We ran r²SCAN+rVV10 on Cs2NaI in Fm-3m and found that its volumetric mass density is 3.09 g/cm³, its energy above the convex hull of competing phases is 158 meV per atom and its E$_{coh}$ is 1.78 eV/atom.